Simulation summary

reaction Ti(N(CH3)2)4(g) + 3 Al(C2H5)3(g) → Al3Ti(s) + 4 CH3NCH2(g) + 9 C2H4(g) + 13/2 H2(g); r2SCAN+rVV10//rev-vdW-DF2 (remark: this method missed its lab check, putting depositions too far uphill); electronic reaction energy 14.42 eV; reaction free energy with each gas at 1 bar (200 °C) 2.81 eV; reaction free energy with each gas at 1 bar (300 °C) 0.79 eV; reaction free energy with each gas at 1 bar (400 °C) -1.23 eV
amorphous InGaZnO4 generated with a cooling rate of 270 K/ps, O atom (bonded to 2 In and 1 Ga; 2.60 Å from the defect) at interstitial H (charge +1; as a hydroxyl; nearest metals Ga at 2.5 Å, In at 2.7 Å, Zn at 3.0 Å, In at 3.2 Å and Ga at 3.6 Å); r²SCAN (remark: not checked against measurements; a learned potential made the glass; without the cell's charged background, about 0.2 eV higher per unit of positive charge; with the core hole its sign may differ); initial-state O 1s binding-energy shift (relative to its element's mean in the defect-free film) -0.08 eV; initial-state O 1s binding-energy shift (relative to the same atom without the defect) 0.11 eV
L12 Rh3Ta; r²SCAN (remark: not checked against measurements); share of the Fermi surface area (closed hole pockets) 54 %; share of the Fermi surface area (closed electron pockets) 46 %
AlN (wurtzite), Zn content 8.33% and Zr content 8.33% of cation sites, σ = 0, Al40Zn4Zr4N48 SQS (one configuration), homogeneous P reversal, wurtzite → h-BN-like → inverted wurtzite; r2SCAN+rVV10 (remark: this method missed its lab check; real films switch at far lower fields); intrinsic coercive field from the path's steepest slope (forward) 24.7 MV/cm; intrinsic coercive field from the path's steepest slope (backward) 24.6 MV/cm